formula	symmetry	case	theory	remark	result
tantalum molybdenum sulfide (TaMo2S6)	-	neutral V_S center (next to 2 Mo and 1 Ta) in a sheet, 27-atom host supercell	r2SCAN+SOC	-	DOS near EF (about ±0.4 eV) 0.244 states/eV per atom
La2Ni3Ga2 intermetallic	P21/m	-	r2SCAN+rVV10	-	DOS near EF (about ±0.4 eV) 0.649 states/eV per atom
vanadium carbide (V3C2)	Cmcm	Fe_V center (4-fold site), 1 in every 18 substituted	HISS	-	DOS near EF (about ±0.4 eV) 0.355 states/eV per atom
NbRuNiAl intermetallic	F-43m	Pd_Ru center, 1 in every 8 substituted	DFT-HSE06	-	DOS near EF (about ±0.4 eV) 0.639 states/eV per atom
lanthanum palladium silicide (La2PdSi3)	Fmmm	neutral V_Pd center, 24-atom host supercell	HISS	-	DOS near EF (about ±0.4 eV) 0.386 states/eV per atom
hafnium niobium carbide (Hf4NbC4)	I4/m	-	DFT-r2SCAN	-	DOS near EF (about ±0.4 eV) 0.377 states/eV per atom
MgLa3Pt2AuIn2	Amm2	-	rMS-RPBEl	-	DOS near EF (about ±0.4 eV) 0.629 states/eV per atom
SbTe5	P2/m	neutral Te_Sb center, 48-atom host supercell	HISS	-	DOS near EF (about ±0.4 eV) 0.297 states/eV per atom
Y2AsSb	R-3m	-	r2SCAN+SOC	-	DOS near EF (about ±0.4 eV) 0.122 states/eV per atom
Hf6Fe5Ni intermetallic	C2/m	Zn_Fe center (site 2 of 3), 1 in every 10 substituted	DFT-PBEsol	-	DOS near EF (about ±0.4 eV) 0.734 states/eV per atom; net spin magnetic moment per cell 0.000 μ_B; maximum site-projected spin moment 0.000 μ_B
UTl3	Pm-3m	La substituting for U, 1 in 8	DFT (LDA)	-	DOS near EF (about ±0.4 eV) 1.647 states/eV per atom; electron spin polarization in an energy window around EF 7.23 %; net spin magnetic moment per cell 3.212 μ_B; maximum site-projected spin moment 2.491 μ_B
uranium vanadium carbide (UVC2)	Pnma	-	DFT-HSE06	-	DOS near EF (about ±0.4 eV) 0.532 states/eV per atom
Nb2VPd9	P4/mmm	neutral Pd vacancy (site 1 of 4), 24-atom cell	r2SCAN+D3(BJ)	-	DOS near EF (about ±0.4 eV) 0.665 states/eV per atom; electron spin polarization in an energy window around EF 26.64 %; net spin magnetic moment per cell 6.48 μ_B; maximum site-projected spin moment 2.375 μ_B
yttrium indium telluride (YIn3Te4)	R-3m	neutral V_Y center, 32-atom host supercell	DFT-HSE06	-	DOS near EF (about ±0.4 eV) 0.222 states/eV per atom
purple gold (AuAl2)	-	Cu_Al center, 1 in every 32 substituted	DFT-HSE06	doubtful	DOS near EF (about ±0.4 eV) 0.308 states/eV per atom
tin germanide (Sn5Ge11)	Cm	-	DFT-r2SCAN	-	DOS near EF (about ±0.4 eV) 0.069 states/eV per atom
V2Mo2Al3 intermetallic	R-3m	neutral Vac_Mo center, 28-atom host supercell	vdW-DF-C09	-	DOS near EF (about ±0.4 eV) 0.641 states/eV per atom
strontium platinum indium germanide (Sr2Pt3InGe4)	P-4m2	neutral V_Sr center, 30-atom host supercell	DFT-PBEsol	-	DOS near EF (about ±0.4 eV) 0.448 states/eV per atom
Mo3NiB3	Cmcm	Cl substituting for B (next to 2 B), 1 in 18	DFT-HSE06	-	DOS near EF (about ±0.4 eV) 0.322 states/eV per atom
BaAuAl6 intermetallic	P4/mmm	-	MS1	-	DOS near EF (about ±0.4 eV) 0.249 states/eV per atom
Cu3SbS4	Pmn21	Bi substituting for Cu (site 1 of 2), 1 in 12	r2SCAN+rVV10	-	DOS near EF (about ±0.4 eV) 0.226 states/eV per atom
magnesium tin indium selenide (MgSnIn4Se8)	R3m	neutral Sn_Se center (next to 3 In and 1 Mg), 28-atom host supercell	DFT-r2SCAN	-	DOS near EF (about ±0.4 eV) 0.263 states/eV per atom
hafnium tantalum niobium carbide (Hf2TaNb3C6)	P-3m1	neutral V_Hf center, 36-atom host supercell	DFT-HSE06	-	DOS near EF (about ±0.4 eV) 0.211 states/eV per atom
VPt12Pd3 intermetallic	P4/mmm	-	DFT-HSE06	-	DOS near EF (about ±0.4 eV) 0.952 states/eV per atom